{"compound": "FeAg2ZnO4", "space_group": "P2/m", "system": "neutral Ag vacancy (site 1 of 2), 32-atom cell", "method": "HSE06", "N(E) within ~0.4 eV of E_F [states/eV per atom]": 0.147, "spin polarisation in the vicinity of the Fermi level [%]": 49.33, "total spin moment per cell [μB]": 9.001, "largest single-site spin moment (m_max) [μB]": 3.353}
{"compound": "CuNiO2", "space_group": "P63/mmc", "method": "PBEsol", "N(E) within ~0.4 eV of E_F [states/eV per atom]": 0.504, "spin polarisation in the vicinity of the Fermi level [%]": 66.91, "largest single-site spin moment (m_max) [μB]": 0.744}
{"compound": "trigonal Al1 Ge1 P1", "space_group": "P3m1, No. 156", "method": "r2SCAN", "heat of formation [eV atom⁻¹]": -0.43}
{"compound": "tetragonal Pd3 Rh1 Sc4 (110)", "space_group": "P4/mmm, No. 123", "system": "9.1-Å-thick slab", "method": "r2SCAN", "work function Φ [eV]": 3.70}
{"compound": "orthorhombic Al1 Y1 (001)", "space_group": "Cmcm, No. 63", "system": "4.4-Å-thick slab", "method": "HSE12+SOC", "remark": "doubtful: it includes the strain energy of another functional's geometry", "γ_surf [J m-2]": 1.28}
{"compound": "Ga3Al2NP4", "space_group": "Cm", "method": "PBEsol", "computed direct gap E_g,dir [eV]": 0.812}
{"compound": "hexagonal Sn1 Ti2 (10-10)", "space_group": "P63/mmc, No. 194", "system": "8.1-Å-thick slab", "method": "r2SCAN", "work function Φ [eV]": 4.24}
{"compound": "tetragonal Ca2 Ir4 Ni1 P3", "space_group": "P-4m2, No. 115", "system": "substitutional manganese impurity at the iridium site (site 3 of 3), substitution level 1/12", "method": "MACE-MPA-0 (machine-learned potential)", "substitution energy E_sub [eV]": 0.47}
{"compound": "trigonal H2 O6 P2 Zr1", "space_group": "P-3, No. 147", "system": "nanosheet, 2-layer-thick film", "method": "TASK", "ionisation energy [eV]": 7.24}
{"compound": "rhombohedral Ru7 Ta6", "space_group": "R-3m, No. 166", "method": "HSE06", "N(E) within ~0.4 eV of E_F [states/eV per atom]": 0.914}
{"compound": "alpha-Cu2V2O7", "method": "HSE06", "remark": "not the ground state", "heat of formation [eV atom⁻¹]": -1.82}
{"compound": "tetragonal As1 Ge1 Ni1 Zr1 (100)", "space_group": "P4/nmm, No. 129", "system": "5.6-Å-thick slab", "method": "PBEsol", "N(E) within ~0.2 eV of E_F [states/eV per atom]": 0.856}